Task: estimate the r2SCAN+rVV10 result for the reaction N-Zr(NEtMe)3* + NH3 + NH3 → N-Zr(NH2)(NEtMe)2* + HNEtMe + NH3 (co-reactant's ligand exchange; following N-H* + Zr(NEtMe)4 → N-Zr(NEtMe)3* + HNEtMe; the grafted Zr is bonded to one NH and one NH2 of the surface) on (0001)-oriented beta-Si$_3$N$_4$ with surface concentrations of 6.0 NH$_2$/nm2 and 6.0 NH/nm2 (1.50 nm² surface cell).
Answer: H-N distance at the transition state (a bond that the reaction forms, shorter of two) 1.17 Å, H-N distance at the transition state (a bond that the reaction forms, longer of two) 1.42 Å, TS bond length of the new Zr-N bond 2.39 angstrom, interatomic N-H distance at the TS for the shorter of two bonds that break 1.20 angstrom, interatomic N-H distance at the TS for the longer of two bonds that break 1.48 angstrom and saddle-point distance R(Zr···N) of the bond broken in the reaction 2.29 angstrom